harmonic transition-state theory on RPBE//rev-vdW-DF2 run on SiH4(ads) → SiH3(ads) + H(ads) on the Mo(110) surface (remark: it probably has a faster way to split; no saddle was found on the path) finished: 200 °C forward rate constant, log10(k/s⁻¹) = 13.0, 300 °C forward rate constant, log10(k/s⁻¹) = 13.1, 400 °C forward rate constant, log10(k/s⁻¹) = 13.1, log10 of the reverse rate constant in s⁻¹ at 300 °C, per site at unit coverages = 9.5, reactive sticking coefficient at 300 °C (log10) = 0.0
harmonic transition-state theory on optB88-vdW//rev-vdW-DF2 run on CH3C(O)2CHC(CH)O(ads) → CH3C(O)2CHC(C)O(ads) + H(ads) on the Ru(10-11) surface (remark: the same calculation in rev-vdW-DF2 missed its lab check on barriers) finished: 200 °C forward rate constant, log10(k/s⁻¹) = 8.8, 300 °C forward rate constant, log10(k/s⁻¹) = 9.6, 400 °C forward rate constant, log10(k/s⁻¹) = 10.2, log10 of the reverse rate constant in s⁻¹ at 300 °C, per site at unit coverages = 5.0